First-principles data

r²SCAN predicts that rhombohedral Ag$_{2}$GeSe$_{6}$W (R3, no. 146) (remark: doubtful: it includes the strain energy of another functional's geometry) has a formation energy of -0.16 eV per atom.
MACE-MPA-0+D3(BJ) (machine-learned potential) predicts that trigonal C$_{2}$SiTi (P3m1, no. 156) has a shear modulus (VRH average) of 69.61 GPa, an E$_{Hill}$ of 185.2 GPa, an elastic stiffness c11 of 303.6 GPa, an elastic stiffness c12 of 141.7 GPa, an elastic stiffness c13 of 141.1 GPa and an elastic stiffness c33 of 210.9 GPa.